Calculated properties

[r2SCAN+rVV10] orthorhombic CsGeBr3 in Pmc2_1, orthorhombic: computed Kane energy E_P of the lowest direct interband transition = 4.37 eV, computed energy of the absorption threshold above the fundamental gap = 0.13 eV
[r²SCAN] cubic Au2S in Pn-3m, cubic: computed Kane energy E_P of the lowest direct interband transition = 7.87 eV